yttrium platinum silicide (YPtSi2) (space group P21/m), neutral platinum on the silicon site (PtSi) (3-fold site), supercell size: 32 atoms, reference: pure elements; SCAN+rVV10 (remark: doubtful: it includes the strain energy of another functional's geometry); formation energy -1.33 eV
ordered Ge0.9375Si0.0625 (space group Cm), neutral vacancy on the germanium sublattice (VGe) (site 13 of 15), 64-atom supercell, Ge-rich conditions; GGA-PBEsol (remark: doubtful: it relaxed to a cell whose proportions differ from the given one's by over 8%); formation energy 2.03 eV
Nb-Au compound Nb5Au2 (space group I4/mmm), neutral niobium on the gold site (NbAu), 35-atom supercell, Au-rich conditions; r²SCAN+SOC (remark: doubtful: it includes the strain energy of another functional's geometry); formation energy 0.95 eV
Zr3InN2 (space group P63/mmc), neutral Zr vacancy (3-fold site), 36-atom cell, from the pure elements; SG4 (remark: doubtful: it includes the strain energy of another functional's geometry); formation energy 3.01 eV